First-principles data

VCuZn6 (space group P4/mmm) by DFT-r2SCAN (remark: without LO-TO splitting) → highest optical phonon frequency at Γ 258 cm^-1
Ca2Ba2O2SeTe (space group No. 156) by r2SCAN+D3(BJ) (remark: without LO-TO splitting) → highest optical phonon frequency at Γ 551 cm^-1
InB3P2As2 (space group Cm) by PET-OMAD-S (machine-learned potential) (remark: without LO-TO splitting) → highest optical phonon frequency at Γ 743 cm^-1
Zr2CdN (space group No. 166) by DFT-PBEsol (remark: without LO-TO splitting) → highest optical phonon frequency at Γ 536 cm^-1
InAlBSb3 (space group Pmn21) by DFT-PBEsol (remark: without LO-TO splitting) → highest optical phonon frequency at Γ 522 cm^-1
Cu4PdTa (space group No. 216) by EAM (force field) (remark: without LO-TO splitting) → highest optical phonon frequency at Γ 390 cm^-1
Mn3Ti2La (space group No. 123) by DFT-r2SCAN (remark: doubtful; without LO-TO splitting) → highest optical phonon frequency at Γ 227 cm^-1
Ni2ReTi3 (space group No. 123) by HISS (remark: without LO-TO splitting) → highest optical phonon frequency at Γ 368 cm^-1
BiTlCl6 (space group No. 149), on the lattice of InBiCl6 by HSE06+D3 (remark: without LO-TO splitting) → highest optical phonon frequency at Γ 256 cm^-1
LiScO2 (space group No. 194) by r2SCAN+D3(BJ)-ATM (remark: without LO-TO splitting) → highest optical phonon frequency at Γ 944 cm^-1
FeRuZrSi (space group No. 216) by DFT-HSE06 (remark: without LO-TO splitting) → highest optical phonon frequency at Γ 282 cm^-1
Zn2Hg2BeSe5 (space group No. 119), +2.4% uniaxial strain along [100], other dimensions held by DFT-HSE06 (remark: without LO-TO splitting) → highest optical phonon frequency at Γ 467 cm^-1
CdSbI (space group No. 11) by optB88-vdW (remark: without LO-TO splitting) → highest optical phonon frequency at Γ 179 cm^-1
Al6VMo (space group No. 123) by DFT-HSE06 (remark: without LO-TO splitting) → highest optical phonon frequency at Γ 398 cm^-1
ordered In0.5Ga0.5S0.5Te0.5 (space group No. 6), -2% biaxial strain in the (001) plane by DFT-PBEsol (remark: without LO-TO splitting) → highest optical phonon frequency at Γ 315 cm^-1
ordered SnSi1.5Ge0.5C2 (space group No. 156), +1% uniaxial strain along [11-20] by DFT-PBEsol (remark: without LO-TO splitting) → highest optical phonon frequency at Γ 799 cm^-1